DFT results

ZnAg$_{5}$Li$_{6}$ (space group C2/m, no. 12) was studied in r2SCAN, where its permittivity at 633 nm (ε1) equals -19 and its permittivity at 633 nm (ε2) equals 6.7. Al$_{2}$NbHf$_{3}$C$_{2}$ (space group P3m1, no. 156) was studied in r2SCAN, where its volume equals 16 Å³ per atom. Within r2SCAN+rVV10, Cd(H$_{2}$PO$_{4}$)$_{2}$·2H$_{2}$O (space group P2$_{1}$/c, no. 14) is found to have a hole mass (along b) of 4.2 m_e and a hole mass (at 9° from c) of 6.6 m_e. Within r2SCAN, RhY$_{5}$ (space group C2/m, no. 12) is found to have a plasma frequency of 2.22 eV, a rms Fermi velocity of 2.72 ×10⁵ m/s, a resistivity times mean free path of 28.9 ×10⁻¹⁶ Ω m², a lowest plasma frequency of 1.72 eV, a highest plasma frequency of 2.84 eV and a resistivity times mean free path along best axis of 19.0 ×10⁻¹⁶ Ω m².